We ran HSE06 on r²SCAN geometries on an O atom (bonded to 3 Ga and 1 Zn; 3.46 Å from the defect) at interstitial H (charge -1; as a hydroxyl; nearest metals Ga at 2.4 Å, In at 2.4 Å, Ga at 2.5 Å, Zn at 2.6 Å and Ga at 2.7 Å) in amorphous In-Ga-Zn oxide (In:Ga:Zn = 1:4:1) (remark: such values missed their lab check; a learned potential made the glass; metals trap two of the electrons, and in HSE06 such forms are almost never as stable as charge +1) and found that its NQCC C_Q for ¹⁷O is -3.62 MHz.
When a barium dopant on a hafnium site next to a tantalum dopant on a hafnium site in monoclinic hafnium oxide (net spin 0 μB at charge -1 and 1 μB at charge -2) is calculated with r²SCAN (remark: the host also self-traps holes; such values missed their lab check), the PL band width W(0 K) for hole capture by the -2 state is 0.48 eV.
We ran r²SCAN on an O atom (neighbours Ga at 1.79 Å (which has 4 O), Ga at 1.89 Å (5 O), In at 2.13 Å (6 O); 3.44 Å from the defect) at an O vacancy holding two H (charge 0; as two H on metals; the missing O was bonded to 1 In, 2 Ga and 1 Zn; nearest metals Ga at 1.7 Å, Zn at 1.8 Å, In at 2.2 Å, Ga at 3.1 Å and In at 3.7 Å) in amorphous oxide with a metal composition of In:Ga:Zn = 2:1:1 (remark: such values missed their lab check; a learned potential made the glass) and found that its NQCC C_Q for ¹⁷O is 4.50 MHz and its EFG tensor asymmetry is 0.38.
We ran r²SCAN molecular dynamics on one impact of a neutral 15 eV Ar atom on rearranged form of bare β-Si3N4(0001) (incident along the normal, aimed at a point 0.1 Å from the highest atom, which is N, on a line that passes 0.10 Å from N at the top and 1.47 Å from Si 0.6 Å below the top, slab at 0 K, depths below the host's highest atom, negative above it) (remark: one trajectory, not a mean) and found that its Ek(slab) after 1.3 fs is 0.00 eV, its Ek(slab) after 8.9 fs is 0.00 eV, its Ek(slab) after 16.8 fs is 0.12 eV, its Ek(slab) after 25.9 fs is 2.91 eV, its Ek(slab) after 50.4 fs is 4.09 eV and its Ek(slab) after 92.4 fs is 4.57 eV.
We ran r²SCAN on r²SCAN+rVV10 geometries on intact adsorbed MgCp2 on clean m-ZrO2(-111) (coverage 0.75 per nm²) (remark: partly dissociated, with a bond stretched by over 18%) and found that its ΔVL on adsorption with respect to the adsorbate-free substrate is -0.11 eV.
When atomic Cl on the Si-terminated C49-TiSi2(021) surface (axes a < c < b, 1.2 Cl atoms/nm², most stable site) is calculated with r²SCAN+rVV10 on rescaled rev-vdW-DF2 geometries (remark: the same calculation in rev-vdW-DF2 missed its lab check on pure metals; the real surface would probably be partly covered by its own adatoms), the E_ads(Cl) with μ_Cl = E(HCl, g) − ½ E(H2, g), negative if exothermic is -1.46 eV.
We ran rev-vdW-DF2 on r²SCAN+rVV10 geometries on one F atom on suspended single-layer 1H-MoS2 with one upper-face S replaced by O (remark: barely checked against measurements) and found that its energy of the deepest site relative to adsorption on the pristine sheet is 0.00 eV.
When a short-circuited NiAl(001)/Ga0.67Sc0.33N(0001)/NiAl(001) capacitor with a wurtzite film and Al-terminated electrodes (8 cation planes thick, ordered alloy with zigzag chains of the rarer cation, CsCl-type NiAl strained to fit the film, abrupt single-domain model) is calculated with LDA on r²SCAN+rVV10 geometries (remark: the same calculation in HSE06 missed its lab check), the n-type Schottky barrier with polarisation pointing away from the interface is 0.68 eV, the conduction-band offset from the electrode Fermi level (P toward the interface) is 1.61 eV, the φBp at the interface where P points from the electrode into the film is 2.42 eV and the hole barrier height for polarization directed toward the interface is 1.49 eV.
We ran PBEsol on r²SCAN geometries on an excess Re atom in non-crystalline Hf41Si11N48 (relaxed from the largest voids, mean over sites) (remark: the same calculation in r2SCAN missed its lab check; a learned potential made the glass; single hops understate the barrier to diffusion) and found that its Em of the easiest single hop is 1.62 eV and its dissolution energy at the saddle point of the lowest-barrier hop, relative to bulk Re is 2.62 eV.
When polar orthorhombic (Pca21) ZrO2 with Ca on 6.25% of the cation sites and Ta on 12.5% of the cation sites (stress-free, one quasi-random Zr26Ta4Ca2O64 cell) is calculated with PBEsol (remark: not checked against measurements), the a is 5.252 angstrom, the unit-cell dimension along the b axis is 5.043 angstrom and the lattice constant c is 5.084 angstrom.
When the reaction HF(g) → HF(surface, split or whole) on initially bare tetragonal SrTiO3(001), SrO-ended, after adsorbing 5.0 HF per nm² (1.21 nm² cell) is calculated with RPBE//r²SCAN+rVV10 (remark: not checked against measurements; a rebuilt layer, which a real surface needn't reach), the mean energy change of the reaction on going from zero to this coverage is -1.62 eV and the coverage-averaged reaction energy, 2.5 nm⁻² → this coverage is -1.40 eV.
When the gas-phase ion-pair formation e⁻ + PtHMe(cod) → PtHMe⁻ + cod⁺ + e⁻ (cod: 1,5-cyclooctadiene) is calculated with r²SCAN-D4//ωB97X-D3(BJ) (remark: not checked against measurements), the minimum energy thermochemically required for the reaction at 0 K is 10.08 eV.
We ran r²SCAN on an O atom (bonded to 3 In; 2.93 Å from the defect) at an O vacancy holding one H (charge +1; as H on metal; the missing O was bonded to 1 In and 2 Zn; nearest metals Zn at 1.9 Å, Zn at 2.0 Å, In at 2.3 Å, Zn at 2.8 Å and Zn at 3.1 Å) in amorphous oxide with a metal composition of In:Ga:Zn = 5:1:6 (remark: such values missed their lab check; a learned potential made the glass; includes a lasting rearrangement of the glass) and found that its NQCC C_Q for ¹⁷O is 5.48 MHz and its EFG tensor asymmetry is 0.50.
We ran PBEsol (partly with r²SCAN force constants) + T-matrix and Boltzmann transport on Sb on Zn's site in ZnInGaO4 [R3m] (ordered model, charge +2, 1 unpaired electron, no free-carrier scattering, 1e20 defects/cm³, 300 K, relaxation-time approximation) (remark: the same calculation in r2SCAN missed its lab check on dopants that give free carriers; the defect's scattering is probably a little low; leaves out scattering by the defect's spin or reorientation; the real, disordered material conducts heat much less well) and found that its phonon frequency at 50% thermal conductivity accumulation is 1.3 THz and its phonon mean free path Λ corresponding to a normalized cumulative thermal conductivity of 50% is 200 nm.
We ran r²SCAN-D4/SMD//B3LYP-D4 on the aqueous oxidation of the Ge-Si bond of GeH(SiH3)2-SiH3 (a cluster model of SiGe) by H2O2 with HF (3 further explicit waters, etchant at 1 mol/L, its parts already together, multistep oxidation) (remark: this method missed its lab check; ωB97M-V's barriers for Ge and SiGe are far above those from measured etch rates) and found that its Gibbs energy of activation at 25 °C taken as the largest increase from the reactants or any preceding minimum is 100.3 kJ/mol and its log10(k_Eyring/s⁻¹) per bond at 25 °C with 1 mol/L pre-associated etchant is -4.8.
When a scandium dopant on a hafnium site next to a tungsten dopant on a hafnium site in ordered Hf0.5Zr0.5O2 [Pc] (polar orthorhombic phase, Hf and Zr in alternate (001) planes, charge 0, spin 1/2, about C1 symmetry, nucleus: O with 1 W at 2.06 Å, 2 Zr at 2.17 to 2.30 Å and 1 Hf at 2.28 Å, 2.06 Å from the atom with the most spin) is calculated with r²SCAN on HSE06 geometries, the ¹⁷O quadrupolar coupling constant CQ is -1.99 MHz and the spin-up minus spin-down electron count in the atom's Voronoi cell is 0.039 electrons.
We ran r²SCAN+rVV10 on the reaction Si-H + NH3 → Si-NH2 + H2 of one molecule with one Si-H bond in a-Si:H supercell of composition H12Si108 (hydrogen atomic fraction 10%) (at one 1.5 Å bond picked as typical, with the attacked Si bonded to H at 1.50, Si at 2.33, Si at 2.35 and Si at 2.48 Å, and the leaving H to 1 Si, in the product) (remark: a learned potential made the glass) and found that its q_Bader(attacked Si) is 0.86 e and its partial charge (Bader) on the molecule's N is -1.61 e.
When Os solute in tungsten [Pm-3n] is calculated with RPBE on r²SCAN geometries (remark: the same calculation in r2SCAN missed its lab check on differences between solutes), the equilibrium activation energy for diffusion by the vacancy mechanism, relative to its most stable site is 6.63 eV.
When Si–Si bond breaking by F⁻ attack on Si(SiH3)F2-SiH3 in water (cluster model for Si) (4 further explicit waters, etchant at 1 mol/L, associative path) is calculated with ωB97M-V/SMD//B3LYP-D4 (remark: this method missed its lab check), the Gibbs energy of activation at 25 °C taken as the largest increase from the reactants or any preceding minimum is 61.5 kJ/mol, the decadic logarithm of the Eyring–Polanyi rate per bond in s⁻¹ at 25 °C with etchant at 1 mol dm⁻³ is 2.0 and the log_10 of the per-bond second-order Eyring rate constant (M⁻¹ s⁻¹) at 25 °C in the dilute limit is 4.6.
We ran r²SCAN+rVV10//rev-vdW-DF2 on the surface reaction Ru(dmpd)2* -> Ru(CH3C(CH)CHC(CH2)CH3)(dmpd)* + H* over the (0001) facet of Ru precovered with 7.5 CO per nm² (1.59 nm² cell, dmpd: 2,4-dimethylpentadienyl) (remark: the same calculation in rev-vdW-DF2 missed its lab check on clean surfaces' barriers; any barrier to entering the layer is left out) and found that its ETS relative to the gas-phase reactant is -1.11 eV.
When the band of the O-H stretch of OH bonded to three La (7 modes per cell) on hydroxylated hexagonal La2O3(0001), with 10.0 OH per nm² (1.2 nm² cell) is calculated with r²SCAN+rVV10 (remark: such values missed their lab check in r2SCAN+rVV10; one of several forms of this termination), the intensity-weighted centroid of the harmonic frequencies is 3795 cm^-1, the anharmonicity-corrected wavenumber (Morse model) is 3607 cm^-1 and the harmonic frequency of the deuterated isotopologue (D replacing H) is 2762 cm^-1.
We ran r²SCAN with HSE06 band edges + a polaron self-interaction correction on a bismuth dopant on a silicon site in silicon carbodiimide nitride [Aea2] (with chemical potentials relative to the elements of 0 eV for Bi and -2.98 eV for Si) (remark: the host itself is unstable; the chemical potentials are unsure; not converged with the cell's size; not checked against measurements) and found that its formation energy (charge 0, Fermi level at VBM) is 2.91 eV.
We ran harmonic transition-state theory on rev-vdW-DF2 on the reaction Si3H8* → SiH3SiH2SiH2* + H* on Si-terminated PtSi(011) (axes b < a < c) precovered with 15.8 Si per nm² (1.58 nm² cell) (remark: this method missed its lab check on clean surfaces' barriers; the surface itself rearranges; the layer rearranges into a lower form than its reference; an adsorbed state may be short-lived; the search may have missed a lower arrangement of the layer) and found that its log10 kb (s⁻¹ per site, unit coverages) at 300 °C is -5.6.
When molecular N2 at an interstitial site in a-In-Ga-O (In:Ga atomic ratio 1:1) (at a site beside a void where it rests at charge 0 as an N2 molecule, with N bonded to no metal, and N bonded to no metal, Fermi level at the conduction band minimum, against N2 gas) is calculated with HSE06 (relaxed in HSE06) (remark: a learned potential made the glass; not checked against measurements; without dispersion; one site in one model; includes a lasting rearrangement of the glass), the ΔEf (charge 0) is 1.31 eV.